(101)-oriented alpha-cristobalite SiO2 with 4.9 Q3 Si-OH surface sites per nm², gain peak (mostly the O-H stretch of weakly hydrogen-bonded OH bonded to Si; the higher in wavenumber of 2 such) in the infrared difference spectrum (after less before, reacting groups only, field normal to the surface, 20 cm-1 line width) of the step O-MoOCl3* + NH3 → O-MoOCl2(NH2)* + HCl (earlier: MoOCl4 binds at O-H and loses Cl as HCl), 1.6 nm² cell
functional: r2SCAN+rVV10
remark: not checked against measurements; the product may have lower forms
ΔIIR gained per cell (equal-height single line): 18 km/mol